Computed values

LaNiGe₃ (space group I4mm) / r²SCAN / shear modulus of elasticity 51.4 GPa / Young's modulus 131 GPa